Computed values

With r²SCAN, we obtain for CaPd$_{2}$F$_{8}$ in C2/m, No. 12 a Pugh ratio (K/G) of 2.52, a longitudinal acoustic velocity of 4.08 km/s, a sound velocity v$_{T}$ (shear mode) of 2.08 km/s, an average sound velocity of 2.33 km/s, a Θ$_{D}$ of 286 K and a minimum lattice thermal conductivity κ$_{min}$ of 0.78 W m⁻¹ K⁻¹. Calculations on LaNpN3 in Imma with r²SCAN yield a number of electrons in occupied 5d states per La atom of 1.3, a DOS-weighted average of E − E$_{VBM}$ over occupied La 5d states of -2.68 eV, a number of electrons in occupied 4f states per La atom of 0.2, a DOS-weighted average of E − E$_{VBM}$ over occupied La 4f states of -1.88 eV, a number of electrons in occupied 6d states per Np atom of 1.9 and a DOS-weighted average of E − E$_{VBM}$ over occupied Np 6d states of -3.40 eV. With r²SCAN, we obtain for Sc$_{2}$RuAu in Fm-3m, No. 225 a λ at the reflectance dip of 400 nm and a reflectance at the dip minimum of 40 %. Calculations on Fe$_{2}$PdPt$_{8}$ in C2/m, No. 12 with r²SCAN yield an average Bader volume of Fe of 9.4 Å³, an average Bader volume of Pd of 14.0 Å³ and an average Bader volume of Pt of 16.3 Å³. Calculations on TmInSnBr$_{6}$ in P312, No. 149 with r²SCAN+rVV10 yield a formation energy of -1.35 eV atom⁻¹. Calculations on Cs2TeCl4F2 in I4/mmm with r²SCAN+rVV10 yield a formation energy of -1.93 eV atom⁻¹. With r²SCAN, we obtain for K$_{3}$CuGe$_{4}$ in Pmmn, No. 59 a hole effective mass along the c axis of 0.20 m_0 and a m$_{h}$* (∥ a) of 1.5 m_0. Calculations on ZrNiAl$_{2}$ in R-3m, No. 166 with r²SCAN yield a magnetic polarization J of 0.085 T and a P(E$_{F}$) of -11 %. Calculations on La$_{3}$Rh$_{2}$ in R-3c, No. 167 with r²SCAN yield an unscreened Drude plasma frequency ħω_p of 2.47 eV, a minimum unscreened plasma energy over polarizations of 2.32 eV, a position of the lowest plasmon resonance of 9.81 eV, a fraction of incident sunlight absorbed by an opaque specimen of 47 %, a fraction of daylight transmitted by a 10-nm-thick film of 26 % and a spectral width of the hyperbolic regime of 0.00 eV. With r²SCAN, we obtain for Ba$_{2}$SrPt$_{4}$Sn$_{3}$ in P-4m2, No. 115 a number of electrons in occupied 5p states per Sn atom of 3.1 and an occupied Sn 5p band center relative to the Fermi level of -2.87 eV. Experimentally, CsClO4 (Pnma) has a density of 3.327 g/cm³ (298 K). Calculations on CsClO4 in Pnma with r²SCAN yield a hull distance of 16 meV atom⁻¹, a crystal binding energy relative to isolated atoms of 2.98 eV atom⁻¹ and a volumetric mass density of 3.32 g/cm³. Calculations on Mg3In4Sn4 in C2/m with r²SCAN yield a stiffness matrix element C$_{44}$ of 9.7 GPa, a stiffness matrix element C$_{55}$ of 11.7 GPa, a stiffness matrix element C$_{66}$ of 24.4 GPa, a stiffness matrix element C$_{15}$ of 0.7 GPa, a stiffness matrix element C$_{25}$ of 1.1 GPa and a stiffness matrix element C$_{35}$ of -3.7 GPa. Calculations on BaMg$_{5}$Sb$_{4}$ in P-3m1, No. 164 with r²SCAN+rVV10 yield a mean Bader effective charge Q$_{B}$ of Ba of 1.31 e, a mean Bader effective charge Q$_{B}$ of Mg of 1.56 e and a mean Bader effective charge Q$_{B}$ of Sb of -2.28 e. With r²SCAN, we obtain for Mg2AuIn2 in I4/mmm an orbital-resolved DOS at E$_{F}$ for Au 5d (eV⁻¹ per Au atom) of 0.048, an orbital-resolved DOS at E$_{F}$ for In 5s (eV⁻¹ per In atom) of 0.11 and an orbital-resolved DOS at E$_{F}$ for In 5p (eV⁻¹ per In atom) of 0.36. With r²SCAN+U, we obtain for V$_{4}$O$_{5}$F$_{7}$ in P1, No. 1 a first-neighbor distance r(V–O) of 1.61 Å and a first-neighbor distance r(V–F) of 1.86 Å. Calculations on BaLaSe$_{2}$F in P4/nmm, No. 129 with r²SCAN+rVV10 yield a stiffness matrix element C$_{11}$ of 92.9 GPa, a stiffness matrix element C$_{12}$ of 36.1 GPa, a stiffness matrix element C$_{13}$ of 35.1 GPa, a stiffness matrix element C$_{33}$ of 64.1 GPa, a stiffness matrix element C$_{44}$ of 3.0 GPa and a stiffness matrix element C$_{66}$ of 36.8 GPa.